Simulation summary

Crystal, Symmetry, System, Functional, Remark, Result
AlOs, Pm3̄m, aluminum-site gold (Au_Al), r²SCAN, -, Bader charge on Au -0.45 e; local magnetic moment on Au 0 μ_B; Ω_rel 4.9 Å³; shortest Au-Os interatomic distance 2.63 Å; shortest Au-Al interatomic distance 3.01 Å
NiSi2, Fm-3m, "added Au atom, having taken the site of one Si, which it pushed off", r²SCAN, -, Bader charge on Au -0.72 e; local magnetic moment on Au 0 μ_B; Ω_rel 20.1 Å³; shortest Au-Si interatomic distance 2.49 Å; shortest Au-Ni interatomic distance 2.52 Å
WC, P-6m2, "Au migration by the vacancy mechanism, on W's site, paired with a vacancy of W", r²SCAN, -, Bader charge on Au at the saddle point -0.03 e; transition-state gold magnetic moment 0 μ_B; relaxation volume ΔV_rel at the transition state 2.2 Å³; minimum Au-C distance at the transition state 2.11 Å; minimum Au-W distance at the transition state 2.54 Å
TaC, Fm3̄m, "one extra Au atom, on a C site, having kicked out the C atom", r²SCAN, -, Bader charge on Au -0.96 e; local magnetic moment on Au 0 μ_B; Ω_rel 26.1 Å³; shortest Au-C interatomic distance 2.10 Å; shortest Au-Ta interatomic distance 2.51 Å
Au on Zr's site in amorphous Cu50Zr50, -, mean over sites, r²SCAN, a learned potential made the glass, Bader charge on the Au atom -1.20 e; VB(Au) 23.6 Å³; Au magnetic moment 0 μ_B; dNN of Au 2.70 Å
Co, P6₃/mmc, "decohesion at a (0001) layer of gold atoms substituting for cobalt, 1 Au per 4 primitive in-plane unit cells (planar density 4.78 × 10¹⁴ cm⁻²), electrically neutral cell, cleaved between layers initially 1.98 Å apart, Au on the relaxed fracture surface", GGA-PBEsol, -, Bader charge on Au -0.58 e; shortest Au-Co interatomic distance 2.498 Å; height of gold relative to the outermost substrate atom 0.45 Å; local magnetic moment on Au 0.08 μ_B
AlRh, Pm3̄m, rhodium-site gold (Au_Rh), r²SCAN, -, Bader charge on Au -1.92 e; local magnetic moment on Au 0 μ_B; Ω_rel 5.6 Å³; shortest Au-Al interatomic distance 2.65 Å; shortest Au-Rh interatomic distance 2.98 Å